Relaxed structures from a DFT study of these cases:
- C on O's site with added H near the interface of amorphous HfO2 on amorphous In3GaZn2O8
- C on O's site near the interface of amorphous HfO2 on amorphous In3GaZn2O8

They can include metastable forms and reference structures, such as a clean host or a free molecule. Learned potentials proposed many of the starting structures, and made any amorphous part.

A periodic cell (CGa10Hf40In30O159Zn20, charge +4), relaxed in r2SCAN:
260
Lattice="11 0 0 0 11 0 0 0 26.6804" pbc="T T T"
In 1.732 9.251 0.327
O 4.375 5.73 0.375
O 5.112 10.975 0.522
Ga 0.817 4.086 0.769
O 3.479 8.248 0.756
O 10.481 5.382 0.928
In 9.616 1.827 0.983
Zn 5.09 1.852 1.075
O 0.423 7.759 1.161
O 6.986 5.287 1.46
Zn 6.906 7.381 1.476
O 7.425 9.657 1.525
O 8.855 7.338 1.628
In 9.611 9.389 1.838
O 0.565 2.607 1.93
In 1.847 0.935 2.018
O 1.931 5.046 2.003
In 4.855 9.484 1.982
O 0.688 10.188 1.951
In 3.646 6.49 2.142
Zn 7.219 0.398 2.345
In 8.867 5.243 2.349
O 3.55 2.14 2.365
Ga 0.73 6.443 2.45
O 9.231 0.4 2.512
Zn 5.903 4.098 2.48
O 6.367 2.239 2.564
O 9.105 3.177 2.762
O 5.372 7.587 2.793
O 3.113 10.386 2.948
Zn 2.992 3.759 3.251
O 2.114 7.301 3.368
O 4.563 4.985 3.506
O 5.763 10.673 3.566
O 10.503 5.864 3.689
Zn 4.266 0.884 3.756
In 1.55 9.224 3.767
O 10.278 9.056 3.94
Zn 7.743 2.398 3.97
In 10.936 3.369 3.96
O 0.63 1.256 4.272
O 7.883 5.573 4.261
In 9.921 0.084 4.553
In 5.771 6.537 4.655
In 9.235 7.334 4.667
O 1.816 3.816 4.769
O 7.984 0.651 4.944
O 7.278 8.039 4.879
In 6.616 9.88 5.307
O 3.439 1.31 5.393
O 7.037 3.035 5.678
O 9.754 3.627 5.652
O 3.86 6.848 5.757
Ga 8.049 4.6 5.869
O 1.83 9.166 5.85
In 2.566 5.231 6.07
In 1.499 1.279 6.197
O 6.28 5.45 6.353
O 4.723 9.638 6.392
O 10.674 0.008 6.566
O 9.834 7.863 6.586
Ga 3.352 8.388 6.582
Zn 5.419 3.504 6.682
Ga 4.192 0.369 6.765
In 7.581 1.349 6.96
Zn 0.243 9.122 6.978
O 7.487 10.265 7.154
O 5.505 1.488 7.338
O 3.71 4.042 7.299
O 0.917 5.541 7.261
In 10.575 3.949 7.606
O 8.719 5.201 7.554
O 2.704 0.394 7.842
Ga 8.99 7.009 7.932
O 0.79 2.244 7.951
O 9.026 2.259 8.108
Zn 6.282 6.018 8.142
O 2.87 8.041 8.403
In 10.277 0.501 8.583
O 6.218 3.938 8.67
O 7.386 7.55 8.708
Zn 1.217 6.621 8.798
O 0.529 9.666 8.93
In 6.967 9.662 9.038
Zn 5.307 1.252 9.297
In 4.246 4.359 9.291
O 10.262 6.98 9.269
Zn 2.062 1.995 9.371
In 2.628 9.966 9.395
In 8.066 3.571 9.488
O 7.133 0.808 9.557
O 9.067 9.891 9.73
O 4.783 10.347 9.669
O 10.181 4.203 9.807
O 5.189 6.307 9.825
O 3.959 2.416 9.948
O 2.53 5.402 9.87
Ga 10.484 8.681 10.27
In 3.459 7.248 10.431
O 10.295 1.124 10.565
O 7.941 5.298 10.707
O 1.18 7.546 10.747
O 2.239 0.473 10.768
Ga 9.715 5.854 10.793
In 6.929 7.052 10.975
O 6.595 9.111 11.148
In 8.363 0.402 11.161
O 1.566 2.922 11.199
O 9.12 7.577 11.434
O 8.099 2.598 11.497
O 3.393 9.022 11.544
In 10.373 2.959 11.568
Ga 5.033 10.027 11.561
In 1.742 4.879 11.739
Zn 0.662 0.336 11.826
Zn 6.267 2.845 11.862
In 3.415 1.937 11.956
O 10.942 9.554 12.104
O 4.67 3.829 12.247
O 5.498 1.043 12.298
O 10.663 5.031 12.296
O 2.967 6.365 12.59
In 1.572 8.214 12.692
O 5.851 6.637 12.786
O 10.795 1.563 13.149
Ga 4.509 5.446 13.131
O 8.194 10.789 13.125
In 9.363 8.618 13.197
O 8.105 4.679 13.428
O 2.599 0.999 13.616
O 5.149 9.914 13.557
O 1.649 4.009 13.8
O 10.989 7.286 13.805
C 7.116 4.472 13.92
Zn 5.939 8.144 13.971
Hf 6.373 0.454 14.257
Zn 9.672 0.551 14.4
O 7.81 8.258 14.409
Zn 3.364 10.354 14.356
Hf 0.154 5.372 14.462
Hf 1.209 2.184 14.602
O 2.382 8.632 14.608
O 4.287 5.378 14.985
O 5.247 2.058 15.137
O 10.562 3.327 15.169
O 0.348 0.17 15.447
O 8.075 0.749 15.429
O 9.492 5.642 15.558
Zn 8.045 6.871 15.643
Hf 3.217 7.139 15.653
O 4.99 8.071 15.714
Hf 5.615 4.027 15.939
O 1.455 6.029 15.949
O 5.792 10.791 16.115
O 2.366 2.373 16.253
O 3.03 10.704 16.279
O 7.408 3.031 16.452
O 6.698 5.625 16.473
Hf 9.238 3.902 16.62
Hf 1.206 9.938 16.743
Hf 4.266 1.205 16.867
O 7.647 8.008 17.198
Hf 5.841 9.048 17.286
Hf 7.788 1.064 17.36
O 4.431 3.565 17.408
O 2.594 7.899 17.427
O 10.808 8.309 17.394
O 0.187 4.295 17.635
O 9.491 10.806 17.722
Hf 2.073 3.402 17.944
Hf 0.865 6.574 17.931
O 9.321 2.277 18.117
O 5.908 1.407 18.239
O 8.744 4.985 18.188
Hf 9.06 8.905 18.421
Hf 7.071 6.163 18.455
O 5.324 7.503 18.514
O 4.515 10.038 18.542
O 7.237 10.183 18.532
O 1.26 10.803 18.492
O 3.349 1.879 18.675
O 2.271 5.247 18.837
O 0.902 2.271 19.154
Hf 10.489 0.683 19.301
O 6.011 4.824 19.316
Hf 5.215 3.053 19.516
Hf 10.15 3.843 19.511
Hf 3.666 8.266 19.51
O 10.743 5.972 19.598
O 8.368 7.326 19.602
O 1.526 7.761 19.753
O 10.068 9.585 20.025
Hf 5.93 10.828 20.106
Hf 2.504 0.773 20.186
O 6.836 2.425 20.483
O 9.809 2.073 20.688
O 8.683 4.595 20.684
O 4.511 1.133 20.766
Hf 1.584 5.842 20.799
O 3.656 6.692 20.781
O 2.697 9.8 20.773
O 5.089 9.16 20.944
O 0.617 0.28 21.049
O 0.487 4.082 21.118
O 4.29 3.766 21.181
Hf 9.315 6.412 21.242
Hf 0.705 9.15 21.287
O 7.372 10.701 21.42
O 2.28 2.011 21.786
O 0.15 7.05 21.94
Hf 7.539 3.492 21.992
Hf 0.272 2.193 22.182
O 8.046 7.657 22.168
Hf 4.45 5.549 22.327
O 6.455 5.212 22.407
O 2.297 5.681 22.648
Hf 4.155 2.209 22.726
Hf 3.929 9.173 22.682
Hf 8.209 9.573 22.741
O 10.234 9.445 22.831
O 1.991 8.616 22.869
O 4.185 0.084 23.146
O 8.897 5.389 23.087
O 6.223 2.387 23.227
O 8.961 2.638 23.262
O 4.867 7.413 23.318
O 4.068 4.084 23.682
O 0.583 0.719 23.763
O 0.475 3.303 23.867
Hf 7.278 6.612 23.861
Hf 1.373 6.928 23.938
O 7.282 8.677 24.33
O 8.637 10.959 24.29
O 3.227 1.876 24.611
Hf 9.743 4.244 24.592
Hf 7.534 1.722 24.698
Hf 10.512 10.275 24.765
O 6.141 0.222 24.93
O 3.791 9.216 24.883
O 5.766 5.804 25.024
O 10.947 5.94 24.954
O 2.823 6.337 25.126
Hf 4.136 0.144 25.303
Hf 1.188 1.913 25.323
O 0.602 8.534 25.286
O 8.04 3.535 25.47
O 8.426 6.25 25.517
Hf 3.866 4.315 25.661
Hf 4.518 7.392 25.651
Hf 7.265 9.924 26.14
O 10.588 3.119 26.218
O 10.866 0.573 26.26
O 2.165 3.524 26.326
Zn 6.761 4.68 26.334
O 9.287 9.166 26.259
O 5.314 3.134 26.361
Hf 10.027 7.128 26.411
O 2.398 0.306 26.539
O 6.058 8.291 26.619
O 7.924 0.988 26.66

A periodic cell (CGa10Hf40In30O159Zn20, charge +4), relaxed in r2SCAN:
260
Lattice="11 0 0 0 11 0 0 0 26.6804" pbc="T T T"
O 7.899 0.958 0.005
O 4.331 5.725 0.349
In 1.717 9.253 0.273
O 5.056 0.009 0.535
Ga 0.839 4.079 0.749
O 3.458 8.25 0.752
In 9.626 1.829 0.943
O 10.518 5.396 0.923
Zn 5.02 1.888 1.046
O 0.4 7.785 1.15
O 6.964 5.301 1.439
Zn 6.908 7.4 1.433
O 7.426 9.62 1.482
O 8.857 7.333 1.654
In 9.622 9.393 1.795
O 0.557 2.62 1.921
O 0.707 10.204 1.936
In 1.862 0.952 1.994
O 1.922 5.015 2.049
In 4.843 9.493 1.961
In 3.643 6.49 2.122
Zn 7.199 0.426 2.151
In 8.858 5.242 2.299
O 3.532 2.181 2.388
Zn 5.881 4.106 2.444
Ga 0.72 6.445 2.414
O 9.221 0.406 2.478
O 6.334 2.245 2.534
O 9.098 3.187 2.751
O 5.376 7.601 2.789
O 3.137 10.423 2.974
Zn 2.987 3.781 3.326
O 2.109 7.301 3.343
O 4.562 4.999 3.505
O 5.812 10.689 3.525
Zn 4.325 0.917 3.733
O 10.519 5.838 3.679
In 1.573 9.229 3.724
Zn 7.723 2.351 3.91
In 10.951 3.444 3.925
O 10.29 9.085 3.913
O 0.678 1.318 4.219
O 7.888 5.627 4.211
In 9.976 0.136 4.488
In 5.78 6.548 4.626
In 9.241 7.363 4.61
O 1.848 3.772 4.93
O 8.038 0.658 4.955
O 7.285 8.036 5.023
In 6.653 9.924 5.272
O 3.577 1.433 5.402
O 7.039 3.051 5.624
O 9.781 3.66 5.636
Ga 8.071 4.614 5.781
O 3.883 6.841 5.796
O 1.898 9.177 5.813
In 1.586 1.501 6.101
In 2.643 5.207 6.224
O 6.261 5.396 6.294
O 4.752 9.7 6.401
O 10.763 0.113 6.513
O 9.949 7.95 6.505
Ga 3.407 8.42 6.555
Ga 4.255 0.445 6.785
Zn 5.453 3.55 6.772
In 7.622 1.441 6.915
Zn 0.31 9.246 6.893
O 7.426 10.376 7.182
O 5.549 1.573 7.433
O 8.771 5.373 7.395
O 1.04 5.53 7.478
In 10.521 4.027 7.619
O 3.779 4.135 7.594
O 2.72 0.489 7.801
Ga 9.122 7.117 7.848
O 0.838 2.368 7.902
Zn 6.526 6.033 8.031
O 9.067 2.32 8.076
O 2.926 8.073 8.428
In 10.369 0.638 8.5
O 6.454 4.063 8.72
O 7.547 7.587 8.723
Zn 1.293 6.873 8.775
O 0.523 9.641 8.902
In 6.924 9.688 9.008
Zn 2.193 2.133 9.244
O 10.371 7.108 9.274
In 2.648 10.03 9.323
Zn 5.375 1.26 9.397
In 4.564 4.38 9.523
O 5.321 6.414 9.592
O 8.966 10.094 9.632
O 4.819 10.363 9.606
In 8.055 3.308 9.742
O 7.225 1.248 9.76
O 10.051 4.267 9.769
O 4.026 2.451 10.004
Ga 10.242 8.859 10.139
O 10.362 1.143 10.494
In 3.754 7.317 10.463
O 2.171 0.539 10.643
Ga 9.749 5.915 10.718
O 1.722 6.817 10.779
In 6.985 7.122 10.954
O 6.582 9.159 11.047
O 1.692 3.103 11.098
O 7.943 5.28 11.127
In 8.435 0.539 11.25
O 9.095 7.679 11.302
O 3.829 4.997 11.46
O 3.309 9.077 11.473
In 10.647 2.942 11.554
Ga 5.036 10.037 11.599
Zn 0.664 0.257 11.793
O 8.519 2.723 11.81
O 0.035 9.413 11.832
In 3.411 1.738 11.879
In 1.773 4.983 11.95
O 5.34 0.809 12.214
O 5.749 3.378 12.241
O 10.628 5.162 12.215
O 5.414 7.053 12.421
In 1.588 8.232 12.688
Zn 8.428 4.405 12.813
O 10.85 1.43 13.102
Ga 4.341 5.753 13.067
In 9.291 8.721 13.127
O 8.197 10.609 13.051
C 6.333 3.643 13.172
O 2.616 6.489 13.427
O 2.591 0.962 13.585
O 5.139 9.786 13.609
O 10.891 7.445 13.788
O 1.203 3.942 13.857
Zn 5.978 8.07 14.033
O 7.819 7.685 14.068
Hf 6.326 0.357 14.24
Zn 3.376 10.362 14.421
O 9.101 4.732 14.492
Hf 0.026 5.579 14.487
Zn 9.728 0.727 14.671
Hf 1.154 2.042 14.696
O 2.255 8.756 14.685
O 4.519 5.196 14.765
O 5.263 1.978 15
O 8.019 0.441 15.403
O 0.438 10.989 15.374
Hf 3.105 7.106 15.525
O 10.391 2.502 15.566
Zn 8.291 6.714 15.617
O 4.942 7.915 15.674
Hf 5.771 3.91 15.816
O 1.541 5.851 15.93
O 5.709 10.723 16.081
O 2.453 2.437 16.199
O 7.468 2.826 16.324
O 10.037 5.987 16.289
O 3.034 10.768 16.315
O 6.92 5.453 16.373
Hf 9.213 3.891 16.489
Hf 1.267 9.794 16.731
Hf 4.292 1.228 16.843
O 7.628 7.95 17.061
Hf 5.803 8.951 17.239
Hf 7.795 0.969 17.343
O 4.664 3.462 17.312
O 2.466 7.917 17.301
O 10.777 8.319 17.387
O 0.099 4.115 17.606
Hf 0.628 6.443 17.741
O 9.476 10.722 17.674
Hf 1.967 3.347 17.924
O 9.228 2.139 18.214
O 8.599 4.695 18.231
O 5.924 1.309 18.252
Hf 7.054 6.055 18.374
O 5.274 7.408 18.426
Hf 9.018 8.84 18.363
O 4.485 9.935 18.518
O 7.2 10.069 18.485
O 1.254 10.714 18.49
O 3.353 1.905 18.638
O 2.17 5.191 18.737
O 0.881 2.159 19.143
Hf 10.457 0.592 19.273
O 5.951 4.831 19.335
Hf 3.6 8.191 19.445
Hf 5.232 3.014 19.478
Hf 10.032 3.714 19.478
O 10.659 5.889 19.517
O 8.321 7.221 19.509
O 1.479 7.73 19.736
O 10 9.516 20.003
Hf 2.484 0.712 20.106
Hf 5.881 10.725 20.053
O 6.822 2.432 20.491
O 4.5 1.063 20.714
O 9.796 1.975 20.711
O 8.679 4.532 20.74
Hf 1.519 5.796 20.686
O 3.614 6.594 20.678
O 2.691 9.742 20.742
O 5.053 9.059 20.909
O 0.615 0.209 21.02
O 4.284 3.701 21.15
O 0.464 4.015 21.054
Hf 9.271 6.372 21.185
Hf 0.685 9.094 21.22
O 7.328 10.654 21.371
O 2.282 1.949 21.726
O 0.095 6.998 21.887
Hf 7.48 3.478 22.009
Hf 0.295 2.155 22.114
O 8.007 7.631 22.114
Hf 4.398 5.508 22.246
O 6.409 5.2 22.402
O 2.253 5.648 22.561
Hf 3.889 9.144 22.631
Hf 4.136 2.163 22.676
Hf 8.189 9.545 22.69
O 1.95 8.576 22.832
O 10.204 9.413 22.804
O 4.188 0.045 23.122
O 8.856 5.385 23.102
O 6.183 2.356 23.255
O 8.891 2.62 23.286
O 4.795 7.378 23.286
O 4.026 4.058 23.631
O 0.59 0.681 23.736
O 0.44 3.26 23.827
Hf 7.252 6.592 23.829
Hf 1.345 6.877 23.859
O 7.261 8.651 24.288
O 8.603 10.93 24.282
O 3.208 1.844 24.574
Hf 9.725 4.204 24.556
Hf 7.502 1.712 24.706
Hf 10.5 10.253 24.708
O 6.123 0.188 24.94
O 10.92 5.915 24.918
O 3.732 9.2 24.872
O 5.741 5.794 25.01
O 2.793 6.303 25.075
Hf 4.119 0.123 25.276
Hf 1.174 1.894 25.284
O 0.579 8.503 25.255
O 8.053 3.505 25.518
O 8.39 6.272 25.53
Hf 3.859 4.307 25.606
Hf 4.474 7.377 25.612
Hf 7.274 9.875 26.082
O 10.84 0.562 26.221
O 10.604 3.125 26.204
O 9.286 9.141 26.234
O 5.312 3.135 26.322
O 2.175 3.504 26.305
Zn 6.762 4.693 26.307
Hf 10.032 7.113 26.364
O 2.378 0.31 26.524
O 6.021 8.29 26.582

A periodic cell (CGa10Hf40In30O159Zn20, charge +4), relaxed in r2SCAN:
260
Lattice="11 0 0 0 11 0 0 0 26.6804" pbc="T T T"
In 1.695 9.261 0.277
O 4.321 5.731 0.356
O 5.05 10.991 0.518
Ga 0.795 4.092 0.735
O 3.434 8.254 0.757
In 9.583 1.838 0.939
O 10.478 5.402 0.909
Zn 5.035 1.87 1.039
O 0.37 7.79 1.135
O 6.941 5.291 1.435
Zn 6.877 7.399 1.438
O 7.41 9.638 1.482
O 8.824 7.333 1.607
In 9.602 9.391 1.794
O 0.524 2.63 1.895
O 0.689 10.203 1.935
In 1.829 0.961 2.007
O 1.895 5.021 2.03
In 4.822 9.494 1.97
In 3.628 6.491 2.131
Zn 7.194 0.414 2.227
In 8.833 5.254 2.305
O 3.515 2.183 2.351
Ga 0.703 6.458 2.401
O 9.21 0.406 2.466
Zn 5.864 4.104 2.461
O 6.307 2.238 2.562
O 9.071 3.193 2.741
O 5.359 7.598 2.782
O 3.122 10.435 2.967
Zn 2.974 3.776 3.296
O 2.09 7.303 3.333
O 4.542 5 3.516
O 5.797 10.678 3.531
Zn 4.333 0.938 3.704
O 10.497 5.859 3.659
In 1.569 9.233 3.728
Zn 7.71 2.39 3.938
In 10.94 3.459 3.897
O 10.281 9.082 3.902
O 0.672 1.326 4.168
O 7.874 5.627 4.217
In 9.968 0.138 4.471
In 5.789 6.564 4.633
In 9.242 7.367 4.634
O 8.032 0.673 4.943
O 1.844 3.777 4.9
O 7.289 8.06 4.946
In 6.653 9.928 5.288
O 3.591 1.462 5.366
O 9.791 3.72 5.607
O 7.056 3.074 5.656
Ga 8.069 4.645 5.814
O 3.909 6.878 5.767
O 1.908 9.156 5.804
In 1.603 1.525 6.04
In 2.695 5.222 6.164
O 6.285 5.451 6.328
O 10.797 0.102 6.45
O 4.751 9.725 6.37
O 9.906 7.979 6.522
Ga 3.425 8.438 6.567
Ga 4.26 0.467 6.752
Zn 5.465 3.575 6.8
In 7.617 1.415 6.93
Zn 0.326 9.218 6.881
O 7.439 10.347 7.183
O 5.553 1.579 7.401
O 8.793 5.388 7.432
O 1.072 5.626 7.357
In 10.611 4.092 7.54
O 3.792 4.199 7.594
O 2.718 0.501 7.749
O 0.876 2.404 7.824
Ga 9.114 7.149 7.893
O 9.11 2.335 8.009
Zn 6.511 6.061 8.093
In 10.413 0.641 8.413
O 3.002 8.117 8.449
O 6.425 4.045 8.677
Zn 1.426 6.804 8.78
O 7.532 7.607 8.767
O 0.58 9.671 8.844
In 6.972 9.748 9.079
Zn 2.243 2.119 9.161
O 10.478 7.157 9.248
In 2.656 10.093 9.32
Zn 5.426 1.285 9.383
In 8.134 3.424 9.558
In 4.556 4.374 9.569
O 9.025 10.078 9.619
O 4.82 10.387 9.623
O 7.263 1.051 9.652
O 10.209 4.356 9.67
O 5.31 6.316 9.723
O 4.057 2.453 9.891
Ga 10.33 8.897 10.114
O 10.545 1.085 10.382
In 3.891 7.498 10.504
O 2.309 0.641 10.643
Ga 9.823 5.967 10.637
O 1.988 6.613 10.704
O 1.753 3.228 10.946
O 8.011 5.344 10.88
In 7.014 7.126 11.115
O 6.447 9.102 11.111
In 8.584 0.615 11.189
In 10.762 2.945 11.328
O 9.152 7.705 11.269
O 8.681 2.744 11.434
O 3.272 9.158 11.531
Ga 4.989 10.202 11.605
Zn 0.812 0.269 11.772
O 0.154 9.419 11.757
In 3.486 2.01 11.897
O 4.03 4.279 11.945
In 1.979 4.945 12.026
O 5.323 0.966 12.21
O 10.491 5.151 12.264
O 5.191 6.904 12.441
Zn 8.591 4.452 12.562
In 1.571 8.251 12.715
O 10.857 1.479 12.958
O 8.462 10.637 12.999
In 9.241 8.711 13.101
Ga 4.723 5.341 13.265
O 2.534 1.029 13.507
C 7.205 3.547 13.51
O 2.273 6.436 13.506
O 7.269 2.315 13.637
O 5.094 9.954 13.607
O 1.215 3.93 13.85
O 10.793 7.549 13.831
O 7.608 7.579 13.773
O 6.108 4.154 13.901
Zn 5.79 8.176 13.903
Hf 6.171 0.622 14.31
Zn 9.568 0.722 14.431
Hf 0.157 5.651 14.375
Zn 3.278 10.426 14.35
Hf 1.051 2.011 14.628
O 2.216 8.784 14.678
O 4.159 5.332 15.021
O 4.944 1.989 15.225
O 9.387 5.348 15.233
O 0.32 0.014 15.324
O 10.183 2.515 15.315
O 7.915 0.43 15.398
Zn 7.891 6.669 15.433
Hf 3.047 7.088 15.495
O 4.859 8.008 15.623
Hf 5.492 3.944 15.996
O 1.288 6.041 16.012
O 2.243 2.311 16.238
O 5.685 10.804 16.191
O 2.948 10.683 16.283
O 7.257 2.87 16.436
O 6.622 5.532 16.419
Hf 9.136 3.721 16.522
Hf 1.152 9.833 16.665
Hf 4.135 1.12 16.953
O 7.589 7.961 16.958
Hf 5.736 8.969 17.2
Hf 7.649 0.923 17.313
O 10.694 8.25 17.334
O 2.487 7.888 17.368
O 4.268 3.524 17.458
O 0.049 4.141 17.519
O 9.381 10.742 17.673
Hf 1.948 3.341 17.912
Hf 0.796 6.602 17.948
O 9.153 2.184 18.14
O 8.655 4.891 18.084
O 5.815 1.327 18.32
Hf 8.947 8.838 18.33
Hf 7 6.079 18.37
O 1.146 10.741 18.445
O 5.258 7.456 18.459
O 4.413 9.979 18.502
O 7.126 10.057 18.485
O 3.221 1.836 18.708
O 2.129 5.183 18.82
O 0.776 2.216 19.139
Hf 10.38 0.625 19.243
O 5.93 4.771 19.247
Hf 10.019 3.771 19.435
Hf 5.108 3.011 19.515
O 10.635 5.918 19.549
O 8.261 7.27 19.505
Hf 3.585 8.217 19.459
O 1.441 7.712 19.724
O 9.971 9.494 19.959
Hf 5.821 10.771 20.056
Hf 2.383 0.716 20.177
O 6.722 2.433 20.515
O 8.577 4.569 20.627
O 9.7 2.026 20.666
O 3.564 6.633 20.73
O 2.599 9.745 20.743
O 4.415 1.075 20.762
Hf 1.475 5.77 20.771
O 4.983 9.102 20.909
O 0.499 0.227 21.021
O 0.369 4.035 21.083
O 4.181 3.739 21.164
Hf 9.22 6.38 21.167
Hf 0.599 9.104 21.236
O 7.28 10.66 21.361
O 2.184 1.964 21.771
O 0.054 7.009 21.894
Hf 7.465 3.483 21.98
Hf 0.168 2.16 22.132
O 7.968 7.637 22.113
Hf 4.361 5.53 22.287
O 6.367 5.204 22.376
O 2.21 5.644 22.621
Hf 3.829 9.152 22.642
Hf 4.075 2.179 22.692
Hf 8.127 9.553 22.694
O 1.893 8.59 22.839
O 10.147 9.421 22.797
O 8.817 5.359 23.044
O 4.12 0.051 23.132
O 6.147 2.377 23.236
O 8.891 2.608 23.249
O 4.755 7.398 23.294
O 0.517 0.695 23.733
O 3.998 4.068 23.656
O 0.402 3.277 23.827
Hf 7.217 6.592 23.818
Hf 1.312 6.904 23.9
O 7.208 8.653 24.289
O 8.557 10.934 24.271
Hf 9.687 4.223 24.547
O 3.163 1.851 24.581
Hf 7.462 1.717 24.681
Hf 10.447 10.259 24.718
O 6.079 0.203 24.92
O 10.881 5.923 24.915
O 3.688 9.203 24.878
O 5.707 5.805 25
O 2.757 6.325 25.11
Hf 4.075 0.129 25.28
Hf 1.127 1.904 25.278
O 0.538 8.517 25.259
O 7.995 3.525 25.459
O 8.369 6.255 25.488
Hf 3.822 4.316 25.627
Hf 4.451 7.391 25.625
Hf 7.225 9.902 26.095
O 10.803 0.564 26.222
O 10.547 3.13 26.19
O 9.237 9.149 26.221
O 5.276 3.138 26.326
O 2.124 3.518 26.288
Zn 6.72 4.691 26.304
Hf 9.984 7.125 26.366
O 2.345 0.316 26.523
O 5.995 8.297 26.592
O 7.86 0.983 26.662
